crystal, symmetry, system, theory, lowest zone-centre optic mode frequency (negative when imaginary) [cm-1]
TaCo2Ga, Fm-3m, -3.6% biaxial strain in the (001) plane, HSE, 167.6
orthorhombic Zn2N, "Pnnm, no. 58", on the lattice of Co2N, r²SCAN, -110.1
orthorhombic Ba2TiOS3, "Immm, no. 71", -, HSE, -462.3
trigonal ordered ScIn0.5Ga0.5O3, "P-3m1, no. 164", -3% uniaxial strain along [0001], r²SCAN, 67.98
tetragonal Y3Li2Ag, "P4/mmm, no. 123", -, PET-MAD-S 1.6 (machine-learned potential), 66.52
cubic La6Al2O, "Fm-3m, no. 225", +0.75% uniaxial strain along [110], GGA-PBEsol, 15.37
tetragonal CoSi2, "I4/mcm, no. 140", at 1.5 GPa, PET-OMAD-S (machine-learned potential), 177.1
Mg2GeO4, Fd-3m, at 3 GPa, rigid-ion Morse (force field), 197.2
trigonal Fe3Al2Ge, "P-3m1, no. 164", on the lattice of Fe3Al2Si, GGA-PBEsol, 194.2
tetragonal LaZnSn2, "P4/nmm, no. 129", -, SevenNet-0 (machine-learned potential), 34.37
monoclinic ordered Cd0.6Zn0.4S0.2Te0.8, "Cm, no. 8", -, Stillinger-Weber (force field), 57.51
Cu3Au-type TiPt3, -, +1% uniaxial strain along [111], PET-OMat-S (machine-learned potential), 96.10